DFT results

With GFN1-xTB (tight binding), we obtain for epsilon-CoSi ((001) biaxial strain, ε = +3.6%) a lowest optical-branch frequency at the BZ center (negative for an imaginary mode) of 139.9 cm^-1.